Calculated properties

r²SCAN + harmonic transition-state theory run on AsGaIn≡As• centre near the interface of Al2O3 on As-terminated In0.5Ga0.5As(001), 1.4 Å into the In0.5Ga0.5As from interface 2, the lower As-terminated (001) face of In0.5Ga0.5As against Al2O3, total charge 0, reaction: As-H + H′2 → As-H′ + HH′ (remark: one path at one site in one model; an end point may not be fully relaxed; more than one step, with one saddle converged; only H's modes are counted; no tunnelling; not checked against measurements) finished: kinetic isotope effect on the reverse rate, hydrogen over deuterium (at 125 °C) = 2.5, kinetic isotope effect on the reverse rate, hydrogen over deuterium (at 400 °C) = 1.8
rev-vdW-DF2 run on clean (001) surface of monoclinic ZrO2, ordered monolayer of the carboxylic acid C5H10O2 (R-COOH → RCOO* + H*, R = butyl, H* on a surface anion), 2.48 molecules per nm², 2 per cell (remark: this kind of calculation missed its lab check; such tilts were far too large; includes a rearrangement of the surface) finished: mean tilt of the tails from the surface normal = 63.5 degrees
PBEsol at r²SCAN's lattice run on monoclinic hafnium(IV) oxide (space group No. 14), Mg on the Hf site next to S on the O site, charge +4, at a 3-fold site of O, C1 symmetry finished: mean distance from S to 2 O neighbours (for the defect's S) = 1.534 Å
ωB97M-V/SMD//B3LYP-D4 run on aqueous-phase oxidation of Si(GeH3)(OH)2-GeH3 (a cluster representing SiGe) at the Si-Ge bond by the HO2⁻ ion, 2 further explicit waters, etchant at 1 mol/L, multistep oxidation (remark: this method missed its lab check; rough, as its top isn't a saddle; ωB97M-V's barriers for Ge and SiGe are far above those from measured etch rates) finished: gas-phase electronic part of the Gibbs energy barrier at 25 °C = 83.2 kJ/mol, continuum solvation part of the Gibbs energy barrier at 25 °C = -44.0 kJ/mol, zero-point part of the Gibbs energy barrier at 25 °C = -7.2 kJ/mol, thermal enthalpy part of the Gibbs energy barrier at 25 °C = 1.6 kJ/mol, entropic (-TΔS) part of the Gibbs energy barrier at 25 °C = -3.8 kJ/mol
optB88-vdW//rev-vdW-DF2 run on Ir(CH2CHCH2)3* + H* → Ir(CH2CHCH2)2* + CH3CHCH2* on Ir(211) (5.5 H/nm² precoverage), 1.82 nm² cell (remark: the same calculation in rev-vdW-DF2 missed its lab check on clean surfaces' barriers; only an estimate, as no saddle converged) finished: activation barrier from the separately adsorbed reactants = 1.23 eV
ωB97X-D3(BJ) run on gas-phase ligand exchange Cu(dmap)2 + BCl3 → Cu(dmap)Cl + BCl2OCH(CH2N(CH3)2)(CH3), dmap: 1-dimethylamino-2-propoxide finished: Cu-Cl distance (new bond in the first product) = 2.14 Å, Cu-Cl Mayer bond order (new bond in the first product) = 0.95, Hirshfeld charge on the Cu in the first product = 0.57 e, B-O distance (new bond in the second product) = 1.41 Å, B-O Mayer bond order (new bond in the second product) = 1.96, Hirshfeld charge on the B in the second product = 0.13 e
ωB97X-D3(BJ) run on gas-phase formation of SnF4 and CH4 from Sn(CH3)F3 and HF by protonolysis finished: reaction entropy at 298 K and 1 bar = -21.2 J/(mol K), zero-point contribution to the reaction enthalpy = 3.3 kJ/mol
r²SCAN+rVV10 run on wurtzite GaN with Mg on 16.7% of the cation sites and Ti on 16.7% of the cation sites, (0001) film at +2% biaxial strain, one quasi-random Ga32Mg8Ti8N48 cell finished: mean Born effective charge of N (perpendicular to c) = -2.74 e, mean Born effective charge of N (along c) = -2.91 e
HSE06 hybrid DFT run on tetragonal BaTiO3 (space group P4mm), K on Ba's site (remark: the perfect host is probably unstable at 0 K; not checked against measurements) finished: highest stable charge = 1 e, lowest stable charge = -1 e
r²SCAN+rVV10//rev-vdW-DF2 run on reaction 2 MoOCl4(g) + 3 H2(g) → Mo(s) + MoO2Cl2(g) + 6 HCl(g) (remark: this method missed its lab check, putting depositions too far uphill) finished: electronic reaction energy = 1.06 eV, reaction free energy with each gas at 1 bar (200 °C) = -0.45 eV, reaction free energy with each gas at 1 bar (300 °C) = -0.77 eV, reaction free energy with each gas at 1 bar (400 °C) = -1.07 eV
HSE06 hybrid DFT run on a Ga vacancy near the interface of HfO2 on GaN(0001), 3.5 Å into the GaN from interface 1, the Ga face, (0001), of GaN against HfO2, at a site bonded to 4 N, Fermi level at the VBM of GaN, against α-Ga (remark: one site in one model; a hybrid's energy for a metal is a doubtful reference; not checked against measurements) finished: formation energy (charge -1) = 8.44 eV, formation energy (charge -2) = 9.96 eV, formation energy (charge -3) = 11.96 eV
ωB97M-V/SMD//B3LYP-D4 run on aqueous cleavage of the Si-O bond of SiF-O at a bridgehead of the cage Si(OSiH2O)3SiH (a cluster model of SiO2) by F⁻, 3 further explicit waters, etchant at 1 mol/L, associative path (remark: this method missed its lab check) finished: Gibbs energy of the reactant complex relative to the separated reactants (25 °C) = 39.9 kJ/mol, Gibbs energy of the first transition state relative to the separated reactants (Si-F forms, 25 °C) = 40.4 kJ/mol, Gibbs energy of the intermediate relative to the separated reactants (adduct, 25 °C) = 7.4 kJ/mol, Gibbs energy of the second transition state relative to the separated reactants (Si-O breaks, 25 °C) = 49.0 kJ/mol, Gibbs energy of the product complex relative to the separated reactants (25 °C) = -7.0 kJ/mol
rev-vdW-DF2 run on atomic H on the ferromagnetic Co(0001) surface, the most weakly bound atom of an adsorbed layer of 14.7 H atoms/nm² (7 per cell), with the others left on the surface, most stable site finished: vibrational frequency of H in the fixed host (lowest of three modes) = 912 cm⁻¹, vibrational frequency of H in the fixed host (middle of three modes) = 1000 cm⁻¹, vibrational frequency of H in the fixed host (highest of three modes) = 1205 cm⁻¹
rev-vdW-DF2 on r²SCAN+rVV10 geometries run on one Ca atom on free-standing monolayer 1T-TiS2 with two S vacancies, one in each face and as close as they can be (remark: not checked against measurements; the empty opening is metastable; the highest hop lies on one face, not in the crossing; assumes that the spin changes freely) finished: barrier to pass through the sheet from where it lands = 1.50 eV
r²SCAN with semicore states run on amorphous In-Ga-Zn oxide (In:Ga:Zn = 5:1:6), O atom (bonded to 3 In and 1 Ga at 1.87 to 2.39 Å), defect-free, quenched sample 7 (remark: such values missed their lab check; a learned potential made the glass) finished: quadrupole coupling C_Q of ¹⁷O = 2.72 MHz
HISS + one-dimensional multiphonon theory with HSE06 coupling run on zinc-blende carborundum, Mg on the Si site, net spin 3 μB at charge +1 and 2 μB at charge 0 (remark: the carrier changes its orbital on the way; from an extrapolated curve; other routes probably dominate; such values missed their lab check badly, and real capture can be far faster) finished: direct multiphonon capture cross-section at 300 K (electron capture at charge +1) = 2.5e-23 cm²
r²SCAN+rVV10//rev-vdW-DF2 run on atomic H adsorbed on Ru(10-15) precovered with 7.4 CH3 per nm², 1.35 nm² cell (remark: the same calculation in rev-vdW-DF2 missed its lab check on clean surfaces) finished: formation energy (against H2(g)) = -0.52 eV, change in adsorption energy from the clean surface (positive if weaker) = 0.24 eV
r²SCAN+rVV10 run on free-standing Hf0.5Zr0.5O2 slab (parent phase: monoclinic P21/c, orientation: (001), cation layers: 6), Hf and Zr in alternate planes, 2×1 cell, bare, doped with 2 Sc for Hf and 1 O vacancy per 53 Å² cell, dopants in the middle layers (remark: not checked against measurements) finished: solution energy (taking up bixbyite Sc2O3 and giving off monoclinic HfO2) = 0.631 eV per Sc
ωB97X-D3(BJ) run on the gas-phase protolysis Si(CH3)2(OH)2 + H2O → Si(CH3)(OH)3 + CH4 finished: reaction entropy at 298 K and 1 bar = -0.8 J/(mol K), zero-point contribution to the reaction enthalpy = 1.8 kJ/mol
optB86b-vdW on r²SCAN geometries run on titanium monosilicide (space group No. 62), neutral vacant Si site, rich limits set by the pure elements or spontaneous vacancies, ignoring other compounds (remark: not checked against measurements) finished: formation energy (Ti-rich) = 1.25 eV, formation energy (Si-rich) = 2.80 eV
RPBE at r²SCAN's lattice run on wurtzite aluminium nitride (space group No. 186), N self-interstitial next to the N self-interstitial, charge +2, Cs symmetry, local vibrational mode: the highest of 4, shared by the defect's N and N finished: harmonic wavenumber = 1400 cm-1
HSE06-D3(BJ)//r²SCAN+rVV10 run on hydroxylated wurtzite ZnO(0001), with 5.6 bridging OH per nm², reaction OH* + N2H4 → NHNH2* + H2O (surface group's replacement), 1.08 nm² cell (remark: not checked against measurements; the polar slab has an unscreened field; the product isn't quite the equation's) finished: transition-state energy (relative to the separated reactants) = -1.33 eV, reverse barrier (from the adsorbed products) = 0.10 eV
transition-state theory with Eckart tunneling on PW6B95-D3(BJ)//ωB97X-D3(BJ) run on gas-phase formation of Si(NHNH2)(OCH3)3 and CH3OH from Si(OCH3)4 and N2H4 by protonolysis (remark: the same calculation in ωB97M-V missed its lab check on rates) finished: log10 of the rate constant in cm³ molecule⁻¹ s⁻¹ (100 °C, high-pressure limit) = -30.3, log10 of the rate constant in cm³ molecule⁻¹ s⁻¹ (200 °C, high-pressure limit) = -27.1, log10 of the rate constant in cm³ molecule⁻¹ s⁻¹ (300 °C, high-pressure limit) = -24.9, log10 of the rate constant in cm³ molecule⁻¹ s⁻¹ (400 °C, high-pressure limit) = -23.3
HSE06 (partly with r²SCAN force constants) + T-matrix and Boltzmann transport run on zinc-blende indium monoarsenide (space group No. 216), Mg interstitial defect, charge +2, no free-carrier scattering (remark: the same calculation in r2SCAN missed its lab check on dopants that give free carriers; the defect's scattering is probably a little low) finished: lattice thermal conductivity at 300 K (1e17 defects/cm³) = 27.2 W/(m K), lattice thermal conductivity at 300 K (1e18 defects/cm³) = 27.1 W/(m K), lattice thermal conductivity at 300 K (1e19 defects/cm³) = 25.6 W/(m K), lattice thermal conductivity at 300 K (1e20 defects/cm³) = 18.9 W/(m K), lattice thermal conductivity at 300 K (1e21 defects/cm³) = 9.73 W/(m K)